Simulation summary

Compound & Symmetry & Case & Functional & Magnetic moment [μB/atom] \\
\hline
Cs2KMoBr6 & Fm-3m & - & DD-r²SCANH & 0.3 \\
Hf5Mn4Ga & P4/mmm & (110) surface, 4.5 Å film & BLYP & 0.8 \\